First-principles data

w-GaN:Sc with Sc at 41.7% of cation sites, film orientation (0001), -3% biaxial strain, single quasi-random Ga$_{28}$Sc$_{20}$N$_{48}$ supercell, mono-domain; DFT-LDA (remark: the same calculation in r2SCAN+rVV10 missed its lab check); piezoelectric modulus d$_{33}$,f of a laterally clamped film along the surface normal: 3.40 pm/V